Computed values

r2SCAN+rVV10 predicts that the band of the antisymmetric B-H stretch of BH2 bonded to Si (one mode per cell) at the reacting site after the step BH3(g) → BH2* + H* (at an adatom and the nearest rest atom (bare Si and bare Si)) on clean Si(111)-2×2 with adatoms (slab model with a cell area of 1.5 nm²) (remark: the product may have lower forms) has a harmonic frequency ω of 2645 cm-1, an anharmonicity-corrected wavenumber (Morse model) of 2544 cm-1 and an ω_harm (D in place of H) of 1977 cm-1.
r2SCAN+rVV10 predicts that the band of the symmetric Hf-Cl stretch of Cl bonded to Hf (one mode per cell) at the reacting site after the step HfCl4 → HfCl3* + Cl* on bare Cu(111) surface (slab model with a cell area of 0.9 nm²) (remark: such values missed their lab check in r2SCAN+rVV10; the product may have lower forms) has a harmonic frequency ω of 361 cm-1.